First-principles data

At the RPBE on rescaled rev-vdW-DF2 geometries level, zinc incorporated at one Si lattice site 1.4 Å beneath the NiSi₂(111) surface (Si-terminated) (remark: the same calculation in rev-vdW-DF2 missed its lab check on pure metals) shows a Zn-for-Si substitution energy vs. solid zinc and silicon of 0.19 eV and a segregation energy E_seg with respect to the same type of site at a depth of 4.6 Å (negative if this site is favoured) of 0.43 eV.
At the HSE06 ΔSCF on r2SCAN+rVV10 geometries level, a surface O atom (bonded to H and Si, and to Al of the adsorbate; donating an H bond to O; 0.1 Å below the adsorbate-free surface's top heavy atom) beside intact adsorbed AlMe3 on OH-terminated α-quartz SiO₂(0001) with 9.7 OH nm⁻² as geminal silanols (adsorption density 0.70 nm⁻²) (remark: its lab check passed, but had no case like this) shows an O 1s BE (vs. E_vac of the adsorbate-free surface, one-point calibration to experiment) of 538.77 eV and a binding energy offset of the oxygen 1s photoemission peak from the substrate's own peak of 0.79 eV.
At the PBE0-D3(BJ)//ωB97X-D3(BJ) level, the gas-phase ion-pair formation e⁻ + ZrCl2Br → ZrClBr⁺ + Cl⁻ + e⁻ (remark: not checked against measurements) shows a thermochemical reaction threshold ΔE(0 K) of 8.85 eV.
According to r2SCAN + Boltzmann transport with a constant mean free path, tetragonal YCo₂Si₂ (yttrium cobalt silicide) (#139) (after r2SCAN structural relaxation) (remark: this method missed its lab check; a component's sign depends on the scattering that is assumed) has an initial slope dρ_H/dB of the ordinary Hall resistivity for B ∥ a at 295 K (negative if electron-like) of 3.40 ×10⁻¹⁰ m³/C, a low-field ordinary Hall coefficient RH at 295 K for B ∥ c of -3.28 ×10⁻¹⁰ m³/C and a direction-averaged ordinary low-field Hall coefficient RH at 295 K (negative for electrons) of 1.17 ×10⁻¹⁰ m³/C.
According to RPBE on r2SCAN geometries, a neutral vacancy on the N sublattice in cubic ZrN (zirconium nitride) (#225) (rich limits from the elemental reference phases or the onset of spontaneous vacancy formation, neglecting secondary compound phases) (remark: not checked against measurements) has a Zr-rich formation energy of 0.00 eV and a N-rich formation energy of 1.97 eV.
According to DFT (r2SCAN), an O atom (neighbours Ga at 1.83 Å (which has 3 O), Ga at 2.04 Å (5 O), In at 2.17 Å (5 O), Zn at 2.39 Å (5 O); 3.08 Å from the defect) at an O vacancy (charge +1; the missing O was bonded to 2 Ga and 1 Zn; nearest metals Ga at 1.7 Å, Ga at 1.8 Å, Zn at 2.6 Å, Zn at 3.2 Å and Ga at 3.3 Å) in In-Ga-Zn oxide (amorphous, 1:3:6 metal atomic ratio) (remark: a learned potential made the glass; this form is never the stable one in HSE06) has a s-projected atomic spin population (PAW sphere) of 0.002 electrons and an atomic p spin population (PAW sphere) of 0.066 electrons.
According to ωB97M-V/SMD//B3LYP-D4, Ge(SiH₃)(OH)₂–H in an aqueous environment (pre-attack state, target bond denoted by the dash) has a WBI of the Ge–H bond to the leaving group of 0.91, an intrinsic atomic orbital (IAO) charge on the Ge center of 1.02 e, an IAO partial charge of the leaving hydrogen atom of -0.11 e, an ε_HOMO of -10.414 eV and a lowest virtual orbital energy εL (possibly a diffuse state) of 0.973 eV.
At the hybrid DFT (HSE06) level, a Si dangling bond back-bonded to three Si atoms near the interface of a Si(001)/SiO₂/La-doped HfO₂ stack (0.7 Å into the Si from interface 1, the upper (001) face of Si against SiO2, Fermi level at the VBM of Si, against H2 molecules) (remark: one site in one model; not checked against measurements) shows a defect formation energy at charge +1, measured from the H-passivated configuration of the site of 1.05 eV, a defect formation energy at charge 0, measured from the H-passivated configuration of the site of 1.07 eV and a defect formation energy at charge -1, measured from the H-passivated configuration of the site of 1.95 eV.
According to DFT-PBEsol, ZrO₂:Al (6.25 cat%) in the monoclinic P21/c phase with compensating V_O on 1.56% of sites (Zr₃₀Al₂O₆₃ SQS supercell, one configuration, matched to the polar phase's (111) plane at +2% biaxial strain, own lowest-energy orientation) (remark: not checked against measurements) has an average clamped static dielectric constant of 22.6, a static relative permittivity perpendicular to the film plane, strain held fixed, long axis inclined about 55° and twofold axis about 55° to the normal, the normal within the obtuse monoclinic angle of 21.8, an average high-frequency dielectric constant ε∞ of 5.36, a lowest principal clamped static permittivity ε^S of 18.7, an intermediate principal component of the static permittivity tensor (clamped) of 23.1 and a maximum principal value of the clamped static dielectric tensor (constant strain) of 26.0.
According to r2SCAN with HSE06 band edges, Rh on a lattice site in Si-I (at the chemical-potential limit giving the lowest formation energy, Δμ(Rh) = -1.72 eV, Δμ(Si) = 0 eV (elemental references)) (remark: not converged with the cell's size; not checked against measurements) has a defect formation energy ΔHD,q (q = -1, EF = EV) of 3.40 eV.
According to scalar-relativistic LDA, an isolated pair of neutral Ta and Bi atoms (lowest electronic state found, relative to the separate atoms) (remark: not checked against measurements; lacks spin-orbit coupling, which matters here) has a pair interaction energy at an interatomic distance of 2 Å of 0.966 eV, a pair interaction energy at an interatomic distance of 2.2 Å of -2.683 eV and a pair interaction energy at an interatomic distance of 2.4 Å of -3.874 eV.
At the ωB97M(2)//PBE0-D3(BJ) level, the gas-phase reaction GaMe2(SiCl3) → GaMe2 + SiCl3 (remark: not checked against measurements) shows a BDE at 298 K of 306.4 kJ mol⁻¹.
According to rev-vdW-DF2, the reaction SiFCH3* → CH3* + SiF* on Ni/Si-terminated NiSi(111) (remark: not checked against measurements) has a ΔE_rxn (species adsorbed separately) of -0.71 eV.
At the r2SCAN on r2SCAN+rVV10 geometries level, wurtzite Al₀.₆₆₇Sc₀.₃₃₃N, 180° domain wall, (21-30) wall plane (IDB* with kinks 2.5 u.c. apart, migration step = shift of the existing kinks, one random sample, N = 216 sites) (remark: not checked against measurements) shows a σDW of 207 mJ/m².
According to r2SCAN+SOC + Boltzmann transport with a constant relaxation time, ThSi2-type YSi2 (I41/amd) (r2SCAN structure) (remark: the same calculation in r2SCAN missed its lab check on Hall coefficients for a constant mean free path) has an initial slope dρ_H/dB of the ordinary Hall resistivity for B ∥ a at 295 K (negative if electron-like) of -0.245 ×10⁻¹⁰ m³/C, a low-field ordinary Hall coefficient RH at 295 K for B ∥ c of -3.56 ×10⁻¹⁰ m³/C and a direction-averaged ordinary low-field Hall coefficient RH at 295 K (negative for electrons) of -1.35 ×10⁻¹⁰ m³/C.
At the HSEsol level, interstitial Hf in monoclinic HfO₂ (most stable geometry for each charge state) (remark: a doubtful state; not checked against measurements) shows a P_min (q = +4, EF at VBM), lowest principal value of the elastic dipole tensor Pij (P > 0 for expansion) of 12.8 eV, an elastic dipole tensor, middle principal component, q = +4, EF at VBM, positive if the defect expands the lattice of 25.1 eV and a largest elastic dipole eigenvalue at charge +4, Fermi energy at the valence-band maximum (positive if the lattice expands) of 34.3 eV.
According to transition-state theory on r2SCAN+rVV10, trimethylaluminium adsorbed on a full inhibitor layer of acetic acid (bound by AcOH → C2H3O2* + ½ H2; 6.7 per nm²), less one molecule per cell, on bare Cu(111) slab (in-plane cell area 1.48 nm²) (remark: not checked against measurements; the inhibitors move aside, over an unknown barrier; with estimated vibrations) has an Arrhenius activation energy of molecular desorption at 250 °C of 1.22 eV, a log10 of the frequency factor for molecular desorption in s⁻¹ at 250 °C of 17.4, a 150 °C rate constant for desorption as the intact molecule, as log10(k/s⁻¹) of 2.8, a 250 °C rate constant for desorption as the intact molecule, as log10(k/s⁻¹) of 5.6 and a 350 °C rate constant for desorption as the intact molecule, as log10(k/s⁻¹) of 7.5.
At the rev-vdW-DF2 level, nickel (111) substrate carrying an adsorbed layer of atomic nitrogen (slab cell with a surface area of 0.85 nm²) (remark: the surface itself rearranges; at best metastable in rev-vdW-DF2) shows a work function at an adsorbate density of 14.2 nm⁻² of 6.00 eV and a mean atoms-in-molecules (Bader) net charge per adsorbate at 14.2 per square nanometre of -0.87 e.
At the r2SCAN+rVV10//rev-vdW-DF2 level, the reaction Ti(N(CH3)2)* → Ti(CH3NCH2)* + H* on Si-terminated C49-TiSi2(021) (axes a < c < b) (remark: this method puts whole depositions too far uphill) shows a ΔE_rxn (species adsorbed separately) of 0.11 eV.
At the PBEsol ΔSCF on r2SCAN+rVV10 geometries level, a surface Ni atom (bonded to 6 Al and 3 Ni, and to C and Ni of the adsorbate; 0.1 Å above the adsorbate-free surface's top heavy atom; one of 2 alike) beside reacted Ni(CO)4 (split into C3NiO3 (on Al and Ni) and CO (on Ni)) on clean NiAl(110) surface (adsorption density 1.08 nm⁻²) (remark: its lab check passed, but had no case like this; other products may be lower) shows a binding energy of the Ni 2p3/2 photoemission line (zero at the Fermi level, calibrated using one measured line) of 853.40 eV and a binding energy offset of the nickel 2p3/2 photoemission peak from the substrate's own peak of 0.53 eV.
At the CCSD(T)//ωB97X-D3(BJ) level, the gas-phase dissociative electron attachment e⁻ + SiH2(iBu) → SiH(iBu)⁻ + H (remark: not checked against measurements) shows a thermochemical reaction threshold ΔE(0 K) of 2.04 eV.
According to hybrid DFT (HSE06), a near-interfacial H_i defect in the SiO₂-on-Si(001) structure (model #2) (7.3 Å into the Si from interface 1, bonded to 2 Si at charge +1, bonded to 1 Si at charge -1, Fermi level at the VBM of Si, against H2 molecules) (remark: one site in one model; its depth differs with its charge; not checked against measurements) has a ΔHf (q = -1) of 2.45 eV.
At the binary-encounter-Bethe (BEB) theory on Hartree-Fock orbitals with an ωB97M-V threshold level, gaseous GeCl(NH2)3 (name: triaminochlorogermane) (remark: not checked against measurements) shows a maximum total ionisation cross section by electron impact of 13.3 Å² and an energy of the electron-impact ionisation cross-section maximum of 76 eV.
At the PBEsol on HSE06 geometries level, a vacancy–vacancy defect pair (V_{C}–V_{C}) in 4H-SiC (#186) (4H polytype, charge -1, spin 1/2, on the quasi-cubic site of C and the quasi-cubic site of C, about C1 symmetry, nucleus: Si with 3 C at 1.87 to 1.93 Å, 3.12 Å from the atom with the most spin) (remark: the isotropic part lacks core polarization) shows a ²⁹Si isotropic hyperfine coupling constant of -94.6 MHz and an anisotropic ²⁹Si hyperfine constant b (A∥ = a + 2b) of -7.91 MHz.
According to RPBE molecular dynamics, the C knock-on in cubic C (#227) (primary knock-on atom with 4 bonds to C, directed along [-1 -0.52 -0.09], 43° from head-on with a bonded neighbor, aimed 0.8 Å wide of the C atom 2.4 Å ahead, 184-atom system at 0 K) (remark: not checked against measurements) has a displacement threshold energy Ed for creating a stable defect of any kind of 28.4 eV.
According to DFT (r2SCAN), an O atom (bonded to 2 In and 1 Zn; to 2 In and 2 Zn without the defect; 3.64 Å from the defect) at an O vacancy (charge +2; the missing O was bonded to 2 Ga and 1 Zn; nearest metals Ga at 1.7 Å, Zn at 1.9 Å, Ga at 1.9 Å, Zn at 3.3 Å and In at 3.3 Å) in In-Ga-Zn oxide (amorphous, 1:1:2 metal atomic ratio) (remark: not checked against measurements; a learned potential made the glass; the structure isn't a minimum in HSE06; includes a lasting rearrangement of the glass; without the cell's charged background, about 0.2 eV higher per unit of positive charge; with the core hole its sign may differ) has an O 1s binding energy shift in the initial-state approximation, relative to the O mean in the pristine film of -0.50 eV and an initial-state ΔBE(O 1s) vs. the same atom without the defect of -0.28 eV.
According to RPBE//rev-vdW-DF2, Co23B6 (Fm-3m) (remark: a lower electronic state may exist; only collinear orders in a small cell were searched) has a net magnetic moment per f.u. of 28.43 μB and a largest site-resolved magnetic moment of 1.93 μB.
At the RPBE//r2SCAN+rVV10 level, the etch step (*N)SiF3 + HCl(g) → *NH + SiClF3(g) (HCl breaking the last Si-N back bond; once the site has reacted with 2 HF) on β-phase Si₃N₄ (0001) surface functionalized with OH at 6.0 groups/nm² and NH at 6.0 groups/nm² (A_cell = 1.50 nm²) (remark: r2SCAN+rVV10 missed its lab check on barriers; the reference surface relaxed to a lower form; the surface is metastable, as it has a lower form) shows an activation energy from the adsorbed state of 1.31 eV, an ETS (relative to separated reactants) of 1.21 eV and a backward activation energy Ea,b (adsorbed products as reference) of 1.78 eV.
According to hybrid DFT (HSE06), a Ga–vacancy defect pair (Ga_{Zn}–V_{O}) in monoclinic InGaZnO₄ (indium gallium zinc oxide) (#10) (no cation disorder, O site with first shell of 3 In + 1 Zn at mean distance 2.12 Å, net spin moment 0 μB in charge state +3 and 1 μB in charge state +2) (remark: one charge is never the lowest (negative U); the pair isn't bound at some charges) has a ΔQ (+3/+2) of 3.55 amu^½ Å and a largest atomic displacement between the +3 and +2 charge states of 0.17 Å.
At the r2SCAN with semicore states level, an O atom (bonded to 1 In and 2 Ga at 1.86 to 2.09 Å) in In-Ga-Zn oxide (amorphous, 1:4:1 metal atomic ratio) (no defects, quench #2) (remark: such values missed their lab check; a learned potential made the glass) shows a ¹⁷O quadrupole coupling constant (C_Q) of 5.13 MHz.
According to LAK on r2SCAN geometries, an O atom (bonded to 1 In and 2 Ga; 2.64 Å from the defect) at an O vacancy holding two H (charge 0; as two H on metals; the missing O was bonded to 3 In and 1 Ga; nearest metals Ga at 1.9 Å, In at 2.2 Å, In at 2.3 Å, In at 2.5 Å and In at 3.4 Å) in non-crystalline In-Ga oxide of metal composition In:Ga = 2:1 (remark: such values missed their lab check; a learned potential made the glass) has a ¹⁷O quadrupole coupling constant (C_Q) of 6.07 MHz.
At the r2SCAN+rVV10 level, the reaction Si-N + H2O → Si-OH + H-N of one molecule with one Si-N bond in amorphous Si₅₂N₅₆H₁₆ (a model of Si-rich SiN:H at 13 at.% H concentration) (at one 1.78 Å bond picked for a low transition state, with the attacked Si bonded to 3 N and 1 Si, and the leaving N to 3 Si at angles of 103° and 113° to the bond, at the transition state) (remark: the glass is a bond-switching model) shows a Bader atomic charge Q of the attacked silicon centre of 2.68 e, a q_Bader(leaving N) of -2.20 e, a QTAIM charge of the molecule's O atom of -1.36 e and a Bader charge q(H) of the transferred atom of 0.59 e.